First-principles data

At the r2SCAN meta-GGA level, Cs₂Ni₂PaS₄ (space group #12) shows an electrons per atom (filled shells, Cs 5p) of 5.9, a band centre from the valence band top (filled shells, Cs 5p) of -9.90 eV, an electrons per atom (filled shells, Ni 3d) of 8.8, a band centre from the valence band top (filled shells, Ni 3d) of -1.43 eV, an electrons per atom (filled shells, Pa 6d) of 2.9 and an electrons per atom (filled shells, Pa 5f) of 1.7.